Task: estimate the LDA result for Be2Ge2PBiAs2 in C2 (remark: doubtful: it includes the strain energy of another functional's geometry).
Answer: energy of mixing ΔE_mix (reference states: Be2Ge2PAs3 and Be2Ge2PBi3, both in space group C2) 17.66 meV per atom